{"compound": "AgCuAuI2Br2", "space_group": "Aem2", "method": "PBEsol", "N(E) within ~0.4 eV of E_F [states/eV per atom]": 0.724, "ΔE relative to the C2 configuration [meV/atom]": 0.694}
{"compound": "MoNb2TiS8", "space_group": "#44", "system": "at 0.5 GPa", "method": "r2SCAN+D3(BJ)", "N(E) within ~0.4 eV of E_F [states/eV per atom]": 0.612}
{"compound": "Ni2Ru2CoRh", "space_group": "#8", "system": "at 8 GPa", "method": "r²SCAN", "N(E) within ~0.4 eV of E_F [states/eV per atom]": 1.143, "spin polarization near the Fermi level [%]": -8.87, "maximum spin magnetic moment on a single atom [μ_B]": 1.980}
{"compound": "GaCr3C2", "space_group": "#194", "method": "HSE06", "N(E) within ~0.4 eV of E_F [states/eV per atom]": 0.398, "spin polarization near the Fermi level [%]": 46.36, "maximum spin magnetic moment on a single atom [μ_B]": 2.205}
{"compound": "ZnPtFeTi", "space_group": "#216", "method": "OFR2", "N(E) within ~0.4 eV of E_F [states/eV per atom]": 0.346}
{"compound": "Ni2Rh4WTa", "space_group": "#1", "method": "r²SCAN", "N(E) within ~0.4 eV of E_F [states/eV per atom]": 0.643, "ΔE relative to the Amm2 configuration [meV/atom]": 4.111}
{"compound": "Ti10PdPt", "space_group": "C2/m", "method": "r2SCAN+SOC", "N(E) within ~0.4 eV of E_F [states/eV per atom]": 1.280}
{"compound": "Au2GeSe3", "space_group": "Cm", "method": "r²SCAN", "N(E) within ~0.4 eV of E_F [states/eV per atom]": 0.274}
{"compound": "CrN", "space_group": "#139", "system": "-2% biaxial strain in the (110) plane", "method": "MVS", "N(E) within ~0.4 eV of E_F [states/eV per atom]": 0.250, "maximum spin magnetic moment on a single atom [μ_B]": 2.621, "experiment": "unstrained CrN (phase not stated): ordered moment 2.4 μB (for Cr, 77 K)"}
{"compound": "Ni8Pt2Co", "space_group": "#12", "system": "+1% biaxial strain in the (010) plane", "method": "r²SCAN", "N(E) within ~0.4 eV of E_F [states/eV per atom]": 1.074, "spin polarization near the Fermi level [%]": -70.69, "maximum spin magnetic moment on a single atom [μ_B]": 2.043}
{"compound": "ordered Ag2In0.5Ga0.5", "space_group": "#63", "system": "-1% biaxial strain in the (100) plane", "method": "HSE06", "N(E) within ~0.4 eV of E_F [states/eV per atom]": 0.195, "strain energy [meV/atom]": 1.895, "mean in-plane normal stress in the tension-positive convention [GPa]": -1.693}
{"compound": "Ag4Pd4La3", "space_group": "#71", "system": "on the lattice of La3Pd4Zn4", "method": "r²SCAN", "N(E) within ~0.4 eV of E_F [states/eV per atom]": 0.447, "Hill shear modulus [GPa]": 22.45, "E_VRH [GPa]": 63.47, "ν_H": 0.413, "polycrystalline P-wave velocity [km s⁻¹]": 4.022, "transverse sound velocity v_t of the polycrystalline aggregate [km s⁻¹]": 1.546}
{"compound": "CoW4MoTa6", "space_group": "#44", "method": "BEEF-vdW", "N(E) within ~0.4 eV of E_F [states/eV per atom]": 0.696}
{"compound": "HfTiVTa2C5", "space_group": "Pm", "system": "+0.8% biaxial strain in the (001) plane", "method": "HSE06", "N(E) within ~0.4 eV of E_F [states/eV per atom]": 0.240, "strain energy [meV/atom]": 2.635, "mean in-plane normal stress in the tension-positive convention [GPa]": 4.853}
{"compound": "Nb10Ge7", "space_group": "P-31m", "method": "optB86b-vdW", "N(E) within ~0.4 eV of E_F [states/eV per atom]": 0.541}
{"compound": "MgCdY6Si4", "space_group": "P4/mmm", "system": "on the lattice of MgCdY6Al4", "method": "PBEsol", "N(E) within ~0.4 eV of E_F [states/eV per atom]": 0.865}